Simulation summary

At the DFT-r2SCAN level, kyawthuite (BiSbO4) (temperature: 300 K) shows a phonon frequency at 50% of cumulative κ_lat (grain size 100 nm) of 79 cm^-1 and a phonon frequency at 90% of cumulative κ_lat (grain size 100 nm) of 266 cm^-1.
According to DFT-r2SCAN, Ni2ScSi3 (I4/mmm, no. 139) has a rate of change of the top mode's frequency with pressure of 4.6 cm-1/GPa, a mode Grüneisen parameter γ(ω_max) of 1.47, a minimum of −∂ln ω_i/∂ln V over modes with ω_i ≥ 50 cm-1 of 0.0 and a bulk modulus of 148 GPa.
At the DFT-r2SCAN level, AlGa2N3 (Imm2, no. 44) (temperature: 300 K) shows an a-axis lattice thermal conductivity of 150 W/mK, a lattice thermal conductivity κ_l in the b direction of 110 W/mK and a LTC along the c-axis of 120 W/mK.
According to r²SCAN+SOC, holes in 2-MnP4 (P-1) (remark: The undoped crystal's own electrons and holes change the coefficient by 10 μV/K or more up to 10¹⁸ per cm³ at 600 K and up to 10²⁰ at 900 K, and the second set's often at heavier doping and lower temperature too. Those values, of which some even have their sign reversed, hang on the gap, and on giving electrons and holes the same relaxation time. r2SCAN usually makes a gap too narrow. HSE06 gives these bands a gap of 1.52 eV) has a peak relaxation-time-normalized power factor at room temperature of 17 ×10¹⁰ W/(m K² s), a peak relaxation-time-normalized power factor at 600 K of 44 ×10¹⁰ W/(m K² s) and a peak relaxation-time-normalized power factor at 900 K of 65 ×10¹⁰ W/(m K² s).
At the r²SCAN+SOC level, holes in SnAg2BaS4 (I222, no. 23) (remark: The undoped crystal's own electrons and holes change the coefficient by 10 μV/K or more up to 10¹⁸ per cm³ at 900 K, and the second set's often at heavier doping and lower temperature too. Those values hang on the gap, and on giving electrons and holes the same relaxation time. r2SCAN usually makes a gap too narrow. HSE06 gives these bands a gap of 1.38 eV) shows a peak relaxation-time-normalized power factor at room temperature of 3.0 ×10¹⁰ W/(m K² s), a peak relaxation-time-normalized power factor at 600 K of 8.2 ×10¹⁰ W/(m K² s) and a peak relaxation-time-normalized power factor at 900 K of 15 ×10¹⁰ W/(m K² s).
At the DFT-r2SCAN level, ReTm6O12 (R-3, no. 148) (remark: without LO-TO splitting) shows a highest phonon wavenumber at q = 0 (without LO–TO splitting) of 783 cm^-1.
According to r²SCAN+SOC, holes in AlTlSe2 (I4/mcm, no. 140) (remark: The undoped crystal's own electrons and holes change the coefficient by 10 μV/K or more up to 10¹⁸ per cm³ at 600 K and up to 10¹⁹ at 900 K, and the second set's often at heavier doping and lower temperature too. Those values hang on the gap, and on giving electrons and holes the same relaxation time. r2SCAN usually makes a gap too narrow. HSE06 gives these bands a gap of 0.79 eV) has a peak relaxation-time-normalized power factor at room temperature of 8.6 ×10¹⁰ W/(m K² s), a peak relaxation-time-normalized power factor at 600 K of 18 ×10¹⁰ W/(m K² s) and a peak relaxation-time-normalized power factor at 900 K of 26 ×10¹⁰ W/(m K² s).
At the r²SCAN+rVV10 level, IrS4 (P21/c) (at 300 K) shows a phonon frequency at 50% of cumulative κ_lat (grain size 100 nm) of 62 cm^-1 and a phonon frequency at 90% of cumulative κ_lat (grain size 100 nm) of 124 cm^-1.